First-principles data

According to r2SCAN meta-GGA, Al₀.₇₅Sc₀.₂₅N in the layered hexagonal phase constrained flat, with anion-site O at 6.25% and compensating cation vacancies at 2.08% of cation sites (in-plane cell vectors of the wurtzite phase's (0001) plane scaled by -3% biaxial strain, one special quasi-random Al₃₅Sc₁₂N₄₅O₃ cell) (remark: the same calculation in HSE06 missed its lab check) has a calculated band gap (counting any defect levels) of 2.50 eV. At the HSE06 on r2SCAN+rVV10 geometries level, antipolar orthorhombic (Pbca) ZrO2 with C on 3.12% of the anion sites and compensating vacancies on 3.12% of the O sites (stress-free, Zr32C2O60 cell) (remark: not checked against measurements) shows a calculated band gap (counting any defect levels) of 3.23 eV. According to HSE06 on r2SCAN+rVV10 geometries, Zn₀.₆₇Mg₀.₃₃O:Se (wurtzite, 2.08% of anion sites substituted) (unstressed, one Zn₃₂Mg₁₆O₄₇Se SQS, uniform polarity inversion across the flat-layer hexagonal state) has a calculated band gap (at the transition state) of 2.81 eV. According to HSE06 on r2SCAN+rVV10 geometries, wurtzite GaN doped with 33.3% Lu on the cation sites ((0001) epitaxial film, +2% biaxial strain, alloy modeled by one Ga₃₂Lu₁₆N₄₈ SQS, polarization reversal of 48 formula units along the lowest path found without constraints) has a calculated band gap (at the transition state) of 2.67 eV. According to HSE06 on r2SCAN+rVV10 geometries, polar orthorhombic (Pca21) HfO₂ with Mg on 6.25% of the cation sites and Mo on 6.25% of the cation sites (stress-free, one SQS (Hf₂₈Mg₂Mo₂O₆₄), homogeneous switching, polar layers become spacers and spacers become polar) (remark: another path to the same state is lower) has a calculated band gap (at the transition state) of 3.46 eV. At the HSE06 on r2SCAN+rVV10 geometries level, polar Pca2₁ orthorhombic Hf₀.₅Zr₀.₅O₂ ((011) layer under equibiaxial strain of +2%, one Hf₁₆Zr₁₆O₆₄ special quasi-random cell, domain-wall-free polarization reversal through the tetragonal phase) (remark: the tetragonal structure is distorted) shows a calculated band gap (at the transition state) of 5.98 eV. At the DFT-LDA level, layered hexagonal (held flat) AlN with Be on 25% of the cation sites and Sn on 25% of the cation sites (stress-free, one quasi-random Al24Be12Sn12N48 cell) (remark: the same calculation in HSE06 missed its lab check) shows a calculated band gap (counting any defect levels) of 0.49 eV. According to DFT-LDA, zinc blende ZnS with Cd on 25% of the cation sites (stress-free, one quasi-random Zn36Cd12S48 cell) (remark: the same calculation in HSE06 missed its lab check) has a calculated band gap (counting any defect levels) of 1.72 eV.